Computed values

When O9Si4Tl2 (#147) is calculated with r²SCAN, the net moment is 0.0 μB per atom.
When C4Hf3W (#65) is calculated with r²SCAN, the net moment is 0.0 μB per atom.
We ran r2SCAN+rVV10 on Y3AsO6 (P-1) and found that its net moment is 0.0 μB per atom.
We ran r2SCAN+rVV10 on Cl6ErLa (#147) (remark: 4f moments left out) and found that its net moment is 0.0 μB per atom.
We ran r²SCAN on ZrGaSb (P4/nmm) and found that its net moment is 0.0 μB per atom.
We ran r2SCAN+rVV10 on Ge2Pd2Sr (#139) and found that its net moment is 0.0 μB per atom.
When AlLa2Ru2 (#64) is calculated with r²SCAN, the net moment is 0.0 μB per atom.
We ran r²SCAN on HLi5O3 (#2) and found that its net moment is 0.0 μB per atom.
When CaGeNi (#62) is calculated with r²SCAN, the net moment is 0.0 μB per atom.
We ran r2SCAN+rVV10 on Na2CaCl4 (Pbam) and found that its net moment is 0.0 μB per atom.
We ran r²SCAN on BaCu3Se3 (Cmcm) and found that its net moment is 0.0 μB per atom.
When Ba2CuSi (#59) is calculated with r²SCAN, the net moment is 0.0 μB per atom.
We ran r²SCAN on BGaIr2 (#38) and found that its net moment is 0.0 μB per atom.
When B9C2Cs2N7 (#38) is calculated with r²SCAN, the net moment is 0.0 μB per atom.
We ran r²SCAN on Cu4PdY (#187) and found that its net moment is 0.0 μB per atom.
We ran r²SCAN on Al2GaSnZr2 (#51) and found that its net moment is 0.0 μB per atom.
When Cd7LiO32PdRh15 (#8) is calculated with r²SCAN, the net moment is 0.0 μB per atom.
We ran GGA-PBE on BaSiZn (#194) and found that its net moment is 0.0 μB per atom.
When ordered Ga0.5Al0.5P (#160) is calculated with HSE06+D3, the net moment is 0.0 μB per atom.
When N2SeZr2 (#164) is calculated with r²SCAN, the net moment is 0.0 μB per atom.
We ran r²SCAN on MgO2Rb2 (#72) and found that its net moment is 0.0 μB per atom.
When BaH5Rb3 (#194) is calculated with LDA, the net moment is 0.0 μB per atom.
When P7Pt4Si (#146) is calculated with r²SCAN, the net moment is 0.0 μB per atom.
We ran HSE06+D3 on copper aluminum telluride (#122) and found that its net moment is 0.0 μB per atom.
We ran GGA-PBE on CuSb2Se4 (P3m1) and found that its net moment is 0.0 μB per atom.
When tantalum trisulfide (#11) is calculated with rev-vdW-DF2, the net moment is 0.0 μB per atom.
We ran r2SCAN+rVV10 on Lu2Te3 (Cmc21) and found that its net moment is 0.0 μB per atom.